DFT results

According to PET-OMAD-S (machine-learned potential), SrNaSb in F-43m, cubic has a G_VRH of 10.30 GPa, a Hill Young's modulus EH of 26.79 GPa, an elastic stiffness c11 of 38.25 GPa, an elastic stiffness c12 of 14.46 GPa, an elastic stiffness c44 of 9.35 GPa and a polycrystalline Poisson's ratio ν (Hill average) of 0.301.
According to HSE, ZnHgC4N4S4 in I-4, tetragonal has a computed E_gap of 3.64 eV.
At the revTPSS level, Ag3CaSr2 in P4/mmm, tetragonal shows a near-Fermi-level density of states (DOS, window half-width ≈ 0.2 eV) of 0.762 states/eV per atom.
At the rVV10 level, Sb4Se3 in Pnma, orthorhombic (at 0.5 GPa) shows a computed minimum vertical band gap of 0.723 eV.